Task: estimate the PBEsol on HSE06 geometries result for a H interstitial neighboring an O interstitial in diamond cubic Si (charge 0, spin 1/2, about Cs symmetry, nucleus: Si with 4 Si at 2.34 to 2.36 Å, 5.67 Å from the atom with the most spin) (remark: this charge is never the stable one; probably depends on the cell's size).
Answer: net spin on the atom (in its Voronoi cell) 0.005 electrons